Task: estimate the DFT-r2SCAN result for Zn4WNb in F-43m.
Answer: shortest Zn–Zn bond length 2.46 Å, shortest Nb–Zn bond length 2.89 Å and shortest W–Zn bond length 2.89 Å

Q: What does r²SCAN+rVV10 give for C4H16As2N2O8 in P21/c?
A: The shortest H–O bond length is 1.01 Å, the shortest H–N bond length is 1.05 Å, the shortest C–H bond length is 1.09 Å and the shortest As–O bond length is 1.66 Å.

Task: estimate the DFT-r2SCAN result for TcSr3O6 in P2_1/c.
Answer: shortest Tc–O bond length 1.88 Å and shortest Sr–O bond length 2.43 Å

Q: What does DFT-r2SCAN give for Zr9O2N4 in P-3c1?
A: The shortest Zr–N bond length is 2.24 Å and the shortest Zr–O bond length is 2.30 Å.

Task: estimate the r²SCAN+U result for MnCu3O6 in Cmmm.
Answer: shortest Cu–O bond length 1.80 Å and shortest Mn–O bond length 1.96 Å

Q: What does DFT-r2SCAN give for CuPd2Ni3 in C2/m?
A: The shortest Ni–Ni bond length is 2.40 Å, the shortest Ni–Pd bond length is 2.55 Å and the shortest Pd–Cu bond length is 2.56 Å.

Q: What does DFT-r2SCAN give for Ni12Co17 in I-43m?
A: The shortest Co–Co bond length is 2.22 Å and the shortest Co–Ni bond length is 2.30 Å.

Q: What does DFT-r2SCAN give for Ag3Y2CsS5 in Cmcm?
A: The shortest Ag–S bond length is 2.53 Å, the shortest Y–S bond length is 2.73 Å and the shortest Cs–S bond length is 3.48 Å.

Task: estimate the DFT-r2SCAN result for Ga5CuMo2 in P-4m2.
Answer: shortest Cu–Ga bond length 2.59 Å, shortest Ga–Ga bond length 2.59 Å and shortest Mo–Ga bond length 2.61 Å

Q: What does DFT-r2SCAN give for PuAuK2O6 in I4/mmm?
A: The shortest Pu–O bond length is 1.83 Å, the shortest Au–O bond length is 1.97 Å and the shortest K–O bond length is 2.91 Å.

Task: estimate the DFT-r2SCAN result for Ga6CuLa in P4/mmm.
Answer: shortest Ga–Ga bond length 2.43 Å, shortest Cu–Ga bond length 2.55 Å and shortest La–Ga bond length 3.34 Å

Q: What does r²SCAN+rVV10 give for C24H20N4O4 in P-1?
A: The shortest H–N bond length is 1.04 Å, the shortest C–H bond length is 1.08 Å, the shortest C–O bond length is 1.25 Å, the shortest C–N bond length is 1.34 Å and the shortest C–C bond length is 1.37 Å.

Task: estimate the DFT-r2SCAN result for CuAuS in Cmcm.
Answer: shortest Cu–S bond length 2.18 Å and shortest Au–S bond length 2.32 Å

Task: estimate the r²SCAN+rVV10 result for ScSr2O3Br in P4/nmm.
Answer: shortest Sc–O bond length 1.97 Å, shortest Sr–O bond length 2.39 Å and shortest Sc–Br bond length 3.16 Å

Task: estimate the DFT-r2SCAN result for PtPdLaSr in Amm2.
Answer: shortest Pd–Pt bond length 2.89 Å, shortest La–Pt bond length 3.06 Å and shortest Sr–Pd bond length 3.11 Å

Task: estimate the r²SCAN+rVV10 result for C9H11N3O3S2 in P-1.
Answer: shortest H–N bond length 1.03 Å, shortest C–H bond length 1.08 Å, shortest C–N bond length 1.34 Å and shortest O–S bond length 1.44 Å

Q: What does DFT-r2SCAN give for Sc2TiSe4 in C2/m?
A: The shortest Ti–Se bond length is 2.64 Å and the shortest Sc–Se bond length is 2.66 Å.

Task: estimate the r²SCAN+rVV10 result for AcPr2Tl3S6 in C2/m.
Answer: shortest Pr–S bond length 2.87 Å, shortest Ac–S bond length 2.97 Å and shortest Tl–S bond length 3.20 Å

Q: What does DFT-r2SCAN give for La2PdCu3 in Pmm2?
A: The shortest Cu–Cu bond length is 2.45 Å, the shortest Pd–Cu bond length is 2.56 Å, the shortest La–Cu bond length is 3.12 Å and the shortest La–Pd bond length is 3.14 Å.

Task: estimate the DFT-r2SCAN result for Pt5Mg3 in Cmmm.
Answer: shortest Mg–Pt bond length 2.69 Å and shortest Pt–Pt bond length 2.75 Å

Task: estimate the DFT-r2SCAN result for BaSr2Ca6 in P-6m2.
Answer: shortest Ca–Ca bond length 3.72 Å, shortest Ba–Ba bond length 4.07 Å and shortest Sr–Sr bond length 4.07 Å

Q: What does r²SCAN+rVV10 give for Ac2LiRbS4 in Cmcm?
A: The shortest Li–S bond length is 2.44 Å, the shortest Ac–S bond length is 2.92 Å and the shortest Rb–S bond length is 3.45 Å.

Task: estimate the DFT-r2SCAN result for CsPbB3F12 in Cm.
Answer: shortest B–F bond length 1.37 Å, shortest Pb–F bond length 2.45 Å and shortest Cs–F bond length 2.95 Å

Q: What does DFT-r2SCAN give for SnCuLaS3 in Pnma?
A: The shortest Cu–S bond length is 2.28 Å, the shortest Sn–S bond length is 2.71 Å and the shortest La–S bond length is 2.81 Å.

Q: What does r²SCAN+U give for KUB2O6 in R-3?
A: The shortest B–O bond length is 1.37 Å, the shortest U–O bond length is 2.15 Å and the shortest K–O bond length is 2.82 Å.

Task: estimate the r²SCAN+rVV10 result for KZnO2Cl3 in P2_1/c.
Answer: shortest O–O bond length 1.21 Å, shortest Zn–Cl bond length 2.19 Å and shortest K–Cl bond length 3.04 Å

Task: estimate the r²SCAN+rVV10 result for UCu2Cs2S4 in C2/m.
Answer: shortest Cu–S bond length 2.32 Å, shortest U–S bond length 2.69 Å and shortest Cs–S bond length 3.42 Å

Q: What does DFT-r2SCAN give for AlAuTa in I4mm?
A: The shortest Au–Al bond length is 2.70 Å and the shortest Ta–Al bond length is 2.81 Å.

Q: What does r²SCAN+rVV10 give for RbI2 in I4/mmm?
A: The shortest I–I bond length is 2.89 Å and the shortest Rb–I bond length is 3.63 Å.

Task: estimate the DFT-r2SCAN result for AgPtRh in P4/nmm.
Answer: shortest Rh–Rh bond length 2.65 Å, shortest Rh–Pt bond length 2.74 Å and shortest Ag–Ag bond length 2.75 Å

Task: estimate the DFT-r2SCAN result for AuSc7S5 in Cmcm.
Answer: shortest Sc–S bond length 2.55 Å and shortest Au–Sc bond length 2.80 Å

Q: What does DFT-r2SCAN give for Pd5Ge in Cmmm?
A: The shortest Pd–Ge bond length is 2.66 Å and the shortest Pd–Pd bond length is 2.67 Å.